First-principles data

| crystal | system | functional | remark | charge state stable throughout the bandgap of single-layer MoS<sub>2</sub> [e] |
|---|---|---|---|---|
| an O dangling bond (backed by two Hf) with F in place of the O near the interface of amorphous HfO2 on monolayer MoS2 | 1.2 Å into the amorphous HfO2 from interface 2 | HISS | one site in one model; shallow levels aren't counted | 0.00 |